DFT results

compound, case, method, mean length of the stretching bonds [Å], Cartesian force constant between the bond's two atoms (along the bond) [eV/Å²], hydrogen-bond length from H to O [Å]
OH-terminated α-cristobalite SiO2(101) with 4.9 single Si-OH groups per nm², "band of the O-H stretch of weakly hydrogen-bonded OH bonded to Si (the lower in wavenumber of 2 such; one mode per cell) at the reacting site before the step O-HfCl3* + glycol → O-HfCl2(OCH2CH2OH)* + HCl (earlier: HfCl4 binds at O-H and loses Cl as HCl), lateral cell size 1.6 nm²", r²SCAN+rVV10, 0.968, 47.3, 2.35